Calculated properties

Fm-3m NbN(100) on Cmc21 BaZnF4(010); r²SCAN+rVV10; shortest interatomic distance across the interface: 2.35 Å; interface dipole barrier: 0.831 eV
Ti$_2$AlC(0001)/CaCd$_2$P$_2$(10$\bar{1}$1); r²SCAN+rVV10; shortest interatomic distance across the interface: 2.39 Å; interface dipole barrier: 1.38 eV
Pm-3m SrTiO3(100) on Fd-3m C(100); r²SCAN+rVV10; shortest interatomic distance across the interface: 1.41 Å
Al(100)/orthorhombic SrZrO$_3$(010); r²SCAN+rVV10; shortest interatomic distance across the interface: 1.84 Å; interface dipole barrier: 1.82 eV
P63/mmc Hf(0001) on Fm-3m Cs2GeF6(111); r²SCAN+rVV10; shortest interatomic distance across the interface: 1.97 Å; interface dipole barrier: 2.76 eV
Zr$_5$Al$_3$C(10$\bar{1}$0)/SrTiO$_3$(100); r²SCAN+rVV10; shortest interatomic distance across the interface: 1.88 Å; interface dipole barrier: 0.642 eV
P-6m2 NbN(10-12) on P-42m AgIn5Se8(001), fit 2; r²SCAN+rVV10; shortest interatomic distance across the interface: 2.55 Å; interface dipole barrier: -1.73 eV
tetragonal YSi$_2$(103)/BaAu$_2$P$_4$(001); r²SCAN+rVV10; shortest interatomic distance across the interface: 2.23 Å